DFT results

Calculations on ordered Sn0.75Ge0.25S (Pm) with r2SCAN+rVV10 yield a mean Bader charge (Sn) of 1.02 e, a mean Bader charge (Ge) of 0.83 e and a mean Bader charge (S) of -0.98 e.
Calculations on I6O18TiTl2 (R-3) with DFT-r2SCAN yield a gap slope with pressure of -103 meV/GPa, a theoretical gap slope with log volume of 3.03 eV, a theoretical least direct gap slope with log volume of 3.03 eV and a hydrostatic bulk modulus of 29.5 GPa.
Calculations on ThNi2Si2 (I4/mmm) with DFT-r2SCAN yield an elastic constant (C11) of 274 GPa, an elastic constant (C12) of 99.4 GPa, an elastic constant (C13) of 112 GPa, an elastic constant (C33) of 243 GPa, an elastic constant (C44) of 89.3 GPa and an elastic constant (C66) of 77.5 GPa.
With DFT-r2SCAN, we obtain for Cm6TeO12 (R-3) a nearest neighbours (Te–O) of 1.96 Å and a nearest neighbours (Cm–O) of 2.28 Å.
Calculations on BrCl3Gd2H2 (P3m1) with r2SCAN+rVV10 shifted to the HSE06 gap yield a refractive index at 589 nm (across c) of 2.02 and a refractive index at 589 nm (along c) of 1.91.
With DFT-r2SCAN, we obtain for face-centered cubic Hf an electrons per atom (filled shells, Hf 5d) of 3.0 and a band centre from the Fermi level (filled shells, Hf 5d) of -1.54 eV.
Calculations on Al2CrPt9 (P4/mmm) with DFT-r2SCAN yield a log moment slope with log volume of 0.86 and a hydrostatic bulk modulus of 243 GPa.
Calculations on Na4TlIn3O8 (R-3m) with DFT-r2SCAN yield a theoretical band gap of 1.96 eV.